## Ni2SnSb, (010) film, about 10 Å thick (on the ordered crystal's own axes), with In for the outermost Sn
HISS results
density of states within about 0.2 eV of the Fermi level: 0.349 states/eV per atom